DFT results

When Sc6RuIn3 (space group P21/m) is calculated with r2SCAN, the ΔEf is -0.49 eV/atom.

When Ti5NbBi2 (space group P-4m2) is calculated with r2SCAN, the magnitude of the Ti spin magnetic moment with spin-orbit coupling is 0.67 Bohr magnetons and the net μ_spin (SOC) is 4.53 μB per formula unit.

When MnPd6Zn (space group P4/mmm) is calculated with r2SCAN, the resistivity × MFP, worst axis is 15.0 ×10⁻¹⁶ Ω m².

We ran r2SCAN on FeCoIr2Be2Si2 (space group P-4m2) and found that its 3p-projected electron count per Si site in the occupied bands is 2.7 and its centre of gravity of the occupied Si 3p states with respect to the Fermi energy is -5.56 eV.